Within TPSS, a neutral indium-on-aluminum antisite (InAl) in ordered In0.5Al0.5N in R-3m (cell size N_atoms = 28) is found to have a computed widest gap near the Fermi level of 1.836 eV and a computed gap between filled and empty levels of 1.836 eV. Experiment gives In0.5Al0.5N (alloy, wurtzite, P63mc) an optical gap of 2.56 eV (film, sputtered on sapphire, degenerate n-type 10^20-10^21 cm-3, Burstein-Moss shifted).
Within PBE+D3(BJ), TiZrN2I2 in Pmm2 is found to have a volume of 22 Å³ per atom.
Within MACE-MPA-0+D3(BJ) (machine-learned potential), a free-standing 2D crystal of Janus SnSSe in P3m1 (3-layer) is found to have a cleavage energy of 0.4 J/m².
Within DFT-LDA, As substituting for S (site 1 of 3) in NbWS3Te in P3m1 (1 in 12) (remark: doubtful) is found to have a density of states within about 0.4 eV of the Fermi level of 0.499 states/eV per atom.
A neutral Li interstitial in B5P3As2 in R3m (40-atom cell, from the pure elements) was studied in vdW-DF-cx (remark: doubtful: it includes the strain energy of another functional's geometry), where its defect formation energy equals 1.6 eV.
Within PBEsol+U, SnTiMg2O6 in R3 is found to have a mean electron mass of 0.65 electron masses.
Arsenic substituting for carbon (AsC) in Ge7C in P-43m (1-in-4 replacement) was studied in MACE-MPA-0 (machine-learned potential), where its substitution energy equals -2.1 eV.
ZnMgHF3 in Cmcm was studied in DFT (PBEsol), where its static permittivity equals 9.